{"formula": "cubic boron monoarsenide", "sg": "F-43m, #216", "case": "F(As) center, q = +1, S = 1/2, F displaced from the lattice site", "xc": "r2SCAN", "distance from F to B (the nearest B among the neighbors of F and of its starting site) [Å]": 1.43, "stretching force constant between F and B (the nearest B among the neighbors of F and of its starting site) [eV/Å²]": 17.8, "distance from F to B (the 2nd nearest B among the neighbors of F and of its starting site) [Å]": 2.66, "stretching force constant between F and B (the 2nd nearest B among the neighbors of F and of its starting site) [eV/Å²]": 0.1, "distance from F to B (the 3rd to 4th nearest B among the neighbors of F and of its starting site) [Å]": 2.69, "stretching force constant between F and B (the 3rd to 4th nearest B among the neighbors of F and of its starting site) [eV/Å²]": 0.3}